{"compound": "pristine copper (111) substrate", "system": "surface Cu atom (bonded to 9 Cu, and to O of the adsorbate; 0.2 Å above the adsorbate-free surface's top heavy atom) beside the adsorbed product of the step AlMe2(OiPr) → AlMe(OiPr)* + Me*, 1.14 nm⁻² coverage", "method": "PBEsol ΔSCF on r2SCAN+rVV10 geometries", "remark": "its lab check passed, but had no case like this; the product may have lower forms", "BE(Cu 2p3/2) relative to the Fermi edge with single-line experimental calibration [eV]": 932.41, "Cu 2p3/2 BE shift from the substrate signal [eV]": -0.40}
{"compound": "bare Cu2O(111)", "system": "surface Cu atom (bonded to O, and to Cl of the adsorbate; 0.7 Å below the adsorbate-free surface's top heavy atom) beside reacted SiH2Cl2 (split into ClH2Si (on Cu and O) and Cl (on Cu)), coverage 0.81 per nm²", "method": "HSE06 ΔSCF on r2SCAN+rVV10 geometries", "remark": "its lab check passed, but had no case like this; another termination may be more stable; the surface is metastable, as it has a lower form; includes a rearrangement of the slab; its calibration, in a metal, may not carry over; other products may be lower; less sure for a transition metal in a compound", "Cu 2p3/2 binding energy (referenced to the vacuum level of the adsorbate-free surface, calibrated to one measured line) [eV]": 937.82}